Computed values

Rh2CdPbGe2 (space group Cm); SevenNet-0 (machine-learned potential) (remark: doubtful: the cell and its end members may not have kept one structure); Rh2CdPb3–Rh2CdGe3 mixing energy (Fmm2 endmembers as reference) 63.40 meV/atom